According to TASK, Ge1 O6 Zr2 (space group I4_1/a, #88) has a theoretical difference between the minimum direct gap and the fundamental gap with the TASK functional of 0.05 eV.
At the TASK level, Al3 Ir8 Li3 Sn5 Ta8 (space group Cm, #8) shows a theoretical difference between the minimum direct gap and the fundamental gap with the TASK functional of 0.00 eV.
At the TASK level, Al1 C1 Li1 (space group P4/nmm, #129) shows a theoretical difference between the minimum direct gap and the fundamental gap with the TASK functional of 0.38 eV.
At the TASK level, Hf2Pt2AlSb (space group P-4m2) shows a theoretical difference between the minimum direct gap and the fundamental gap with the TASK functional of 0.02 eV.
According to TASK, Al1 Be1 O5 Sc1 Zn1 (space group Pbam, #55) has a theoretical difference between the minimum direct gap and the fundamental gap with the TASK functional of 0.00 eV.
At the TASK level, B3 N4 Nd1 (space group P-62c, #190) (remark: 4f levels left out) shows a theoretical difference between the minimum direct gap and the fundamental gap with the TASK functional of 0.00 eV.
According to TASK, cubic BaSnO3 has a theoretical difference between the minimum direct gap and the fundamental gap with the TASK functional of 0.51 eV.
At the TASK level, Al1 B1 Mg1 O5 Zn1 (space group Pbam, #55) shows a theoretical difference between the minimum direct gap and the fundamental gap with the TASK functional of 0.00 eV.
According to TASK, Al1 Co1 O3 (space group Pna2_1, #33) has a theoretical difference between the minimum direct gap and the fundamental gap with the TASK functional of 0.07 eV.
According to TASK, TlDy2InSe4 (space group R-3m) (remark: 4f levels left out) has a theoretical difference between the minimum direct gap and the fundamental gap with the TASK functional of 1.02 eV.
At the TASK level, C5 Ge1 Si4 (space group I-4, #82) shows a theoretical difference between the minimum direct gap and the fundamental gap with the TASK functional of 0.62 eV.
According to TASK, Co2 Ge1 Si1 Ta2 (space group I-42d, #122) has a theoretical difference between the minimum direct gap and the fundamental gap with the TASK functional of 0.08 eV.
At the TASK level, B1 N2 Nd1 (space group R-3c, #167) (remark: 4f levels left out) shows a theoretical difference between the minimum direct gap and the fundamental gap with the TASK functional of 0.04 eV.
According to TASK, Fe3 Ge2 Ta2 (space group R3m, #160) has a theoretical difference between the minimum direct gap and the fundamental gap with the TASK functional of 0.13 eV.
At the TASK level, O6 Te1 Zr2 (space group P2_1/c, #14) shows a theoretical difference between the minimum direct gap and the fundamental gap with the TASK functional of 0.02 eV.
At the TASK level, O7 Si2 Y2 (space group Fd-3m, #227) shows a theoretical difference between the minimum direct gap and the fundamental gap with the TASK functional of 0.09 eV.
At the TASK level, Sc3GaO6 (space group R-3) shows a theoretical difference between the minimum direct gap and the fundamental gap with the TASK functional of 0.08 eV.
At the TASK level, Ag3 Na1 O6 Th2 (space group C2/m, #12) shows a theoretical difference between the minimum direct gap and the fundamental gap with the TASK functional of 0.04 eV.
According to TASK, O4 P1 Rh1 (space group Pnma, #62) has a theoretical difference between the minimum direct gap and the fundamental gap with the TASK functional of 0.03 eV.
At the TASK level, hexagonal YInO3 (space group P6_3cm, #185) shows a theoretical difference between the minimum direct gap and the fundamental gap with the TASK functional of 0.24 eV.
At the TASK level, Ba2 Hf1 O4 (space group I4/mmm, #139) shows a theoretical difference between the minimum direct gap and the fundamental gap with the TASK functional of 0.16 eV.
According to TASK, B2 N4 Nd1 Y1 (space group C2, #5) (remark: 4f levels left out) has a theoretical difference between the minimum direct gap and the fundamental gap with the TASK functional of 0.02 eV.
At the TASK level, 2H-YCuO2 shows a theoretical difference between the minimum direct gap and the fundamental gap with the TASK functional of 0.08 eV.
At the TASK level, Ac1 Al1 Co1 La1 O6 (space group P4_2/mmc, #131) shows a theoretical difference between the minimum direct gap and the fundamental gap with the TASK functional of 0.00 eV.